Simulation summary

| crystal | space group | theory | lowest zone-center optical phonon frequency (negative if imaginary) [cm⁻¹] |
|---|---|---|---|
| LaGaIn2O6 | R-3 | DFT-HSE06 | 102.7 |